BEEF-vdW run on trigonal Nb₂Sn₂S₇Se (space group P3m1), point defect S(Sn)⁰ (site 2 of 2), 36-atom cell, from the pure elements (remark: doubtful: it includes the strain energy of another functional's geometry) finished: energy of formation = 2.58 eV
SevenNet-l3i5 (machine-learned potential) run on rhombohedral scandium carbide Sc₂C (space group R3̄m), point defect V(Sc)⁰, 36-atom cell, Sc-rich finished: energy of formation = 2.90 eV
vdW-DF3-opt1 run on Ga2Al5P7 (space group Imm2), neutral Al interstitial, 28-atom cell, from the pure elements (remark: doubtful: it includes the strain energy of another functional's geometry) finished: energy of formation = 3.75 eV
SevenNet-0 (machine-learned potential) run on Lu2O2Se (space group P63/mmc), neutral Se vacancy, 30-atom cell, from the pure elements finished: energy of formation = 2.97 eV
GGA-PBEsol run on Zr3NbCu2 (space group P4/mmm), neutral Cu vacancy, 24-atom cell, from the pure elements finished: energy of formation = 1.31 eV
GGA-PBEsol run on WMo7 (space group P4/mmm), neutral W vacancy, 32-atom cell, W-rich (remark: doubtful) finished: energy of formation = 3.01 eV
PET-OMat-S (machine-learned potential) run on BeHg3Te4 (space group P-43m), neutral Be vacancy, 32-atom cell, from the pure elements finished: energy of formation = 1.15 eV
r²SCAN run on HfW3N2 (space group P4mm), neutral N vacancy (next to 4 Hf and 2 W), 24-atom cell, from the pure elements (remark: doubtful) finished: energy of formation = 3.47 eV
MACE-MPA-0+D3(BJ) (machine-learned potential) run on trigonal Ti₂Sn₃S₆Se₄ (space group P3m1), point defect V(S)⁰ (site 2 of 6), 45-atom cell, from the pure elements finished: energy of formation = 2.24 eV
GGA-PBEsol run on tetragonal intermetallic Hf₃ZrMn₂ (space group P4/mmm), point defect V(Hf)⁰ (14-fold site), 24-atom cell, from the pure elements finished: energy of formation = 4.61 eV
MACE-MPA-0 (machine-learned potential) run on orthorhombic nickel germanide Ni₅Ge₂ (space group Cccm), point defect Ni(Ge)⁰, 28-atom cell, Ni-rich finished: energy of formation = 0.37 eV
HSE run on Sr2AuGe3 (space group Fmmm), neutral Au vacancy, 24-atom cell, from the pure elements (remark: doubtful: it includes the strain energy of another functional's geometry) finished: energy of formation = 1.38 eV
PBEsol+D3 run on trigonal Ga₂Al₂P₃As (space group P3m1), point defect P(Al)⁰ (next to 4 P), 32-atom cell, from the pure elements (remark: doubtful: it includes the strain energy of another functional's geometry) finished: energy of formation = 2.49 eV
GGA-PBEsol run on trigonal intermetallic Hf₃Au₂CuAl₃ (space group P31m), point defect V(Al)⁰, 27-atom cell, from the pure elements finished: energy of formation = 2.43 eV
rMS-RPBEl run on Hf2Pt9Ga (space group P4/mmm), neutral Hf vacancy, 24-atom cell, from the pure elements (remark: doubtful: it includes the strain energy of another functional's geometry) finished: energy of formation = 5.86 eV
r2SCAN+D3(BJ) run on triclinic intermetallic Sr₃AuSn₃ (space group P1̄), point defect V(Sn)⁰ (next to 1 Au and 1 Sn), 28-atom cell, from the pure elements finished: energy of formation = 2.15 eV
rMS-RPBEl run on orthorhombic intermetallic WMoRuRh (space group Pmmm), point defect Ru(W)⁰, 32-atom cell, from the pure elements (remark: doubtful: it includes the strain energy of another functional's geometry) finished: energy of formation = 0.16 eV
LDA run on tetragonal KBrF₄ (space group I4/mcm), point defect Fᵢ⁰, 24-atom cell, from the pure elements (remark: doubtful: it includes the strain energy of another functional's geometry) finished: energy of formation = 0.00 eV
HSE run on trigonal intermetallic Y₃PdIn₂Al₃ (space group P31m), point defect Bᵢ⁰, 27-atom cell, from the pure elements (remark: doubtful: it includes the strain energy of another functional's geometry) finished: energy of formation = 1.65 eV
PET-OMat-S (machine-learned potential) run on tetragonal lanthanum manganese aluminum carbide LaMn₂Al₂C (space group P4/mmm), point defect V(Al)⁰, 24-atom cell, from the pure elements finished: energy of formation = 1.59 eV
PET-OMAD-S (machine-learned potential) run on rhombohedral Ge₇Si₄C₃ (space group R3m), point defect V(Si)⁰ (site 4 of 4), 42-atom cell, from the pure elements finished: energy of formation = 2.00 eV
r²SCAN run on tetragonal intermetallic Ru₄Ir₄Co (space group I4/mmm), point defect Co(Ru)⁰, 27-atom cell, from the pure elements finished: energy of formation = 0.49 eV
r2SCAN+rVV10 run on monoclinic Ge₈S₃Se₄Te (space group Pm), point defect V(S)⁰ (site 2 of 3), 32-atom cell, from the pure elements finished: energy of formation = 2.53 eV
HSE run on Pt₂SSe₃, point defect V(Se)⁰ (site 2 of 6) in a sheet, 36-atom cell, from the pure elements finished: energy of formation = 2.03 eV
GGA-PBEsol run on monoclinic Cd₃Zn₂Se₄Te (space group Cm), point defect V(Cd)⁰ (site 3 of 3), 30-atom cell, from the pure elements finished: energy of formation = 1.59 eV
r2SCAN+SOC run on triclinic intermetallic IrRh₂Al₈ (space group P1), point defect Nᵢ⁰, 33-atom cell, from the pure elements (remark: doubtful: it includes the strain energy of another functional's geometry) finished: energy of formation = -0.07 eV
r²SCAN run on orthorhombic yttrium scandium nitride Y₃Sc₄N₇ (space group Immm), point defect V(Y)⁰ (site 2 of 2), 28-atom cell, from the pure elements finished: energy of formation = 9.70 eV
HSE run on Sc3RuAl2 (space group P4/mmm), neutral Sc-on-Ru antisite, 24-atom cell, from the pure elements (remark: doubtful: it includes the strain energy of another functional's geometry) finished: energy of formation = 2.76 eV
mBEEF run on tetragonal intermetallic PdCuIn₄ (space group I422), point defect V(Pd)⁰, 24-atom cell, from the pure elements (remark: doubtful: it includes the strain energy of another functional's geometry) finished: energy of formation = 1.61 eV
vdW-DF3-opt1 run on rhombohedral Ga₂AlB₂As₅ (space group R3m), point defect V(As)⁰ (next to 3 Al and 1 Ga), 30-atom cell, from the pure elements (remark: doubtful: it includes the strain energy of another functional's geometry) finished: energy of formation = 2.11 eV
r2SCAN+rVV10 run on tetragonal intermetallic Ta₄WCr (space group P4/mmm), point defect V(Ta)⁰ (next to 1 Cr, 9 Ta and 4 W), 24-atom cell, from the pure elements finished: energy of formation = 4.31 eV
r²SCAN run on rhombohedral zirconium titanium niobium nitride ZrTi₃NbN₅ (space group R3m), point defect V(Ti)⁰ (site 3 of 3), 40-atom cell, from the pure elements (remark: doubtful: the cells may differ in a second way, such as a distortion that only some of them made, so their differences needn't come from the stated change) finished: energy of formation = 2.96 eV